alpha-cristobalite SiO₂ (101) surface, single silanol coverage 4.9 /nm², reaction O-Hf(C5H5)2Me* + H2O → O-Hf(C5H5)2(OH)* + CH4 (co-reactant's ligand exchange; following O-H* + HfCp2Me2 → O-Hf(C5H5)2Me* + CH4; the grafted Hf is bonded to one O of the surface), 1.63 nm² supercell by ωB97M-V//r2SCAN+rVV10 (remark: r2SCAN+rVV10 missed its lab check on barriers; the saddle may be that of another motion) => activation barrier (from the adsorbed state) 1.12 eV, transition-state energy (relative to the separated reactants) 0.52 eV, reverse barrier (from the adsorbed products) 2.43 eV
H-Ge(110) surface with each top Ge atom singly terminated, etch step (*Ge)(*GeH)2GeH + CF2(g) → (*Ge)(*GeH)GeH-CF2-*GeH (CF2 inserting into the Ge-Ge chain bond), cell area 1.36 nm² by RPBE//r2SCAN+rVV10 (remark: r2SCAN+rVV10 missed its lab check on barriers; a barrierless path may exist) => activation barrier (from the adsorbed state) 0.78 eV, transition-state energy (relative to the separated reactants) 0.85 eV, reverse barrier 1.36 eV, overall barrier (largest rise from any state to a later one) 0.85 eV
(001)-(2×1) surface of Si, clean away from the reaction site, reaction SiHCl2* → SiCl2* + H* (decomposition of an adsorbed fragment; the group's H moves to a surface Si atom that is three or more bonds from its site, and its Si atom bonds to a surface Si atom that is two bonds from its site) at the two atoms of one dimer (Si-SiHCl2 and Si-H), 2.36 nm² supercell by RPBE//r2SCAN+rVV10 (remark: r2SCAN+rVV10 missed its lab check on barriers; a lower path may exist; the reference surface relaxed to a lower form) => activation barrier 1.50 eV
fluorinated rutile-phase GeO₂(110) carrying 5.6 on-top F and 5.6 bridging F per nm², etch step *GeF2 + *O + HF(g) + H2O(g) → *GeF2-F + *O-H + H2O(g) (HF splitting its H-F bond over GeF2 and O, with H2O as the proton's relay), Ge site with starting neighbours O 1.84, O 1.84, O 1.86, O 1.86, F 1.92, F 1.92 Å, cell area 1.07 nm² by HSE06-D3(BJ)//r2SCAN+rVV10 (remark: not checked against measurements; other bonds change too; sensitive to the slab's thickness; the products lie above the transition state; the saddle covers only part of the step) => activation barrier (from the adsorbed state) 0.56 eV, transition-state energy (relative to the separated reactants) -0.26 eV, overall barrier (largest rise from any state to a later one, desorption included) 2.13 eV